Computed values

crystal, symmetry, system, theory, remark, result
titanium nitride, -, "(11-20)-oriented film, around 7 Å in thickness", LDA (VWN), -, density of states within about 0.2 eV of the Fermi level 0.682 states/eV per atom; spin polarisation near the Fermi level 1.76 %; largest spin moment on one atom 0.128 μB
CoNi, R-3m, "(10-10) surface, 4.9 Å film", AM05, -, density of states within about 0.2 eV of the Fermi level 1.415 states/eV per atom; spin polarisation near the Fermi level -77.09 %; largest spin moment on one atom 1.846 μB
CsMn2P2, I4/mmm, "(1 0 1) face, d_slab = 10.9 Å", PBEsol, -, density of states within about 0.2 eV of the Fermi level 0.607 states/eV per atom; spin polarisation near the Fermi level -40.10 %; largest spin moment on one atom 2.923 μB
Hf2TiCN2, Imm2, "(010) surface, 9.0 Å film", r2SCAN, -, density of states within about 0.2 eV of the Fermi level 0.274 states/eV per atom
MoSi2-type Ti2Zn, -, "(0 0 1) face, d_slab = 21.4 Å", LDA, -, density of states within about 0.2 eV of the Fermi level 1.205 states/eV per atom
Pt2Al3, P-3m1, "(10-10) face, d_slab = 11.0 Å", PBE, "doubtful: the k-mesh, or the interpolation on it, may be too coarse", density of states within about 0.2 eV of the Fermi level 0.294 states/eV per atom
TaTiSi2, Cmmm, -, r2SCAN+SOC, -, density of states within about 0.2 eV of the Fermi level 0.463 states/eV per atom
HfPtGe2, Pmn2_1, -, LDA, -, density of states within about 0.2 eV of the Fermi level 0.367 states/eV per atom
Co2ZrGa Heusler alloy, -, "(1 1 0) face, d_slab = 6.3 Å", r2SCAN, -, density of states within about 0.2 eV of the Fermi level 0.582 states/eV per atom; spin polarisation near the Fermi level -12.11 %; largest spin moment on one atom 1.080 μB
AgSn2, Fm-3m, "(111) surface, 15.7 Å film", optB86b-vdW, doubtful, density of states within about 0.2 eV of the Fermi level 0.597 states/eV per atom
LaIrP, I4_1md, "(1 1 0) face, d_slab = 4.4 Å", r2SCAN, -, density of states within about 0.2 eV of the Fermi level 0.567 states/eV per atom
Bi2Te3-type indium(III) telluride, R-3m, "(11-20) face, d_slab = 8.6 Å", PBEsol, -, density of states within about 0.2 eV of the Fermi level 0.198 states/eV per atom